DFT results

gaseous W(O)Et4, name: tetraethyloxotungsten by ωB97M-V//ωB97X-D3(BJ) → W 5d contribution to the orbital occupied by the extra electron at the optimized anion geometry 89 %, H 1s contribution to the orbital occupied by the extra electron at the optimized anion geometry 8 %, root-mean-square radius of the excess electron's orbital at the optimized anion geometry 1.5 Å